Formula & Case & Theory & Remark & log₁₀ gas permeability in mol·m/(m²·s·Pa), that cell, dilute limit, 25 °C & log₁₀ gas permeability in mol·m/(m²·s·Pa), that cell, dilute limit, 200 °C & log₁₀ gas permeability in mol·m/(m²·s·Pa), that cell, dilute limit, 400 °C & log₁₀ gas permeability in mol·m/(m²·s·Pa), that cell, dilute limit, 900 °C \\
\hline
amorphous SiO2 & one CO molecule, at one cell's bottleneck, in a ring of 7 Si and 7 O atoms, centred 2.22 Å from the nearest atom of the undisturbed glass, closest contact O to O 2.55 Å & transition-state theory on r²SCAN+rVV10 & not checked against measurements; a learned potential made the glass; uncertain by an order of magnitude or more; a real film may be far more permeable & -27.2 & -22.9 & -20.6 & -18.2 \\